Calculated properties

Formula & Space group & Method & Mean Ba–neighbor distance (12 nearest neighbors) [Å] \\
\hline
BaSrTiNbO$_6$ & Pmmm & DFT-r2SCAN & 2.852 \\